Computed values

wurtzite cadmium telluride, Sᵢ
functional: r2SCAN+rVV10
S–host binding energy for a single guest atom: -0.89 eV
volume occupied by a single inserted S atom: 14.0 Å³
change in the cell's net magnetic moment due to a single sulfur interstitial: 0.00 μ_B

Cu₇Ge (#225), Sᵢ
functional: DFT (r2SCAN)
remark: sensitive to the k-mesh, with the framework broken
S–host binding energy for a single guest atom: -2.37 eV

Mn3C2 (R-3c), interstitial S
functional: DFT (r2SCAN)
remark: with the framework broken
S–host binding energy for a single guest atom: -2.39 eV

PbZr₂O₂ (#139), Sᵢ
functional: DFT-PBEsol
S–host binding energy for a single guest atom: -0.01 eV
volume occupied by a single inserted S atom: 24.6 Å³
change in the cell's net magnetic moment due to a single sulfur interstitial: 0.00 μ_B

Hf3Zr6O (Cmc21), interstitial S
functional: DFT (r2SCAN)
S–host binding energy for a single guest atom: 2.93 eV
volume occupied by a single inserted S atom: 18.1 Å³
change in the cell's net magnetic moment due to a single sulfur interstitial: 0.00 μ_B

Ta₅Rh (#12), Sᵢ
functional: DFT (r2SCAN)
S–host binding energy for a single guest atom: -0.94 eV
volume occupied by a single inserted S atom: 19.0 Å³
change in the cell's net magnetic moment due to a single sulfur interstitial: 0.00 μ_B

Sc₃RhO (#63), Sᵢ
functional: DFT (r2SCAN)
remark: with one O atom pushed out of its site, with the framework broken
S–host binding energy for a single guest atom: 2.11 eV

thortveitite-type scandium pyrogermanate, Sᵢ
functional: DFT (r2SCAN)
remark: with the framework broken
S–host binding energy for a single guest atom: -2.98 eV